With transition-state theory on HSE06-D3(BJ)//r²SCAN+rVV10, we obtain for the reaction O-SiHCl2* + H2O2 → O-SiHCl(OOH)* + HCl (co-reactant's ligand exchange; following O-H* + SiHCl3 → O-SiHCl2* + HCl; the grafted Si is bonded to one O of the surface) on α-cristobalite SiO₂(101) at a hydroxyl coverage of 4.9 nm⁻² (one OH per silanol Si) (1.63 nm² supercell) (remark: r2SCAN+rVV10 missed its lab check on barriers; a higher saddle may lie on the way) a log10 reaction rate (s⁻¹ per free site, from the gas, 1 Torr, 100 °C) of -0.7, a log10 reaction rate (s⁻¹ per free site, from the gas, 1 Torr, 200 °C) of -0.7, a log10 reaction rate (s⁻¹ per free site, from the gas, 1 Torr, 300 °C) of -0.6, a log10 reaction rate (s⁻¹ per free site, from the gas, 1 Torr, 400 °C) of -0.6, a base-10 log of the elementary-step rate constant, in s⁻¹, from the adsorbed initial state at 100 °C of 3.4 and a base-10 log of the elementary-step rate constant, in s⁻¹, from the adsorbed initial state at 200 °C of 5.0.
Calculations on a bilayer of SnSSe (Se-Sn-S from the bottom) on SnS2 midway between AbC AcB and AbC BaC stacking (sites lettered from the bottom, anions in capitals, strained to a common lattice) with DFT-LDA (remark: not checked against measurements) yield a stacking energy ΔE_stack relative to the AbC AcB registry of 25.67 meV per unit cell, an interlayer gap Δz between the interfacial atomic planes of 2.977 angstrom and an out-of-plane potential difference (top minus bottom, in vacuum) of -214.6 mV.